DFT results

With r2SCAN+U, we obtain for Ni9O8F2 (space group C2/m) a maximum local moment m_max of 1.67 μ_B and a saturation magnetization of 0.13 T.

With PBE, we obtain for orthorhombic Co2C a maximum local moment m_max of 0.96 μ_B and a saturation magnetization of 0.83 T.

Calculations on MnAg2I4 (space group I-42m) with r2SCAN+U+rVV10 yield a maximum local moment m_max of 4.52 μ_B, a saturation magnetization of 0.00 T and a FM stabilisation energy against the most favourable competing order of -1 meV per magnetic atom.

With r2SCAN, we obtain for MnCdOF2 (space group I2_12_12_1) a maximum local moment m_max of 4.04 μ_B, a saturation magnetization of 0.00 T and a FM stabilisation energy against the most favourable competing order of -51 meV per magnetic atom.

Calculations on Fe2Si (space group Cmcm) with r2SCAN yield a maximum local moment m_max of 2.64 μ_B, a saturation magnetization of 1.52 T, an absolute spin polarisation at the Fermi level of 54 % and a FM stabilisation energy against the most favourable competing order of 6 meV per magnetic atom.

With PBE+U, we obtain for VCrLiO4F (space group P-1) a maximum local moment m_max of 2.41 μ_B, a saturation magnetization of 0.00 T and a FM stabilisation energy against the most favourable competing order of -2 meV per magnetic atom.

With r2SCAN+U, we obtain for AlCoBaO4 (space group Pm) a maximum local moment m_max of 2.82 μ_B, a saturation magnetization of 0.00 T and a FM stabilisation energy against the most favourable competing order of -98 meV per magnetic atom.

With r2SCAN+U+rVV10, we obtain for VCs2Cl5 (space group P4/mmm) a maximum local moment m_max of 1.76 μ_B and a saturation magnetization of 0.00 T.

Calculations on AlMoO4H2 (space group Fdd2) with r2SCAN yield a maximum local moment m_max of 1.61 μ_B, a saturation magnetization of 0.00 T and a FM stabilisation energy against the most favourable competing order of -63 meV per magnetic atom.

With r2SCAN+U, we obtain for PtMnO4 (space group I4_1md) a maximum local moment m_max of 2.54 μ_B, a saturation magnetization of 0.00 T and a FM stabilisation energy against the most favourable competing order of -18.1 meV per magnetic atom.

Calculations on Pt6NiSc (space group Fm-3m) with r2SCAN yield a maximum local moment m_max of 1.13 μ_B and an absolute spin polarisation at the Fermi level of 9 %.

Calculations on SnCuEu (space group P6_3/mmc) with r2SCAN+rVV10 yield a maximum local moment m_max of 6.78 μ_B, a saturation magnetization of 0.00 T, an absolute spin polarisation at the Fermi level of 0.0 % and a FM stabilisation energy against the most favourable competing order of -26 meV per magnetic atom.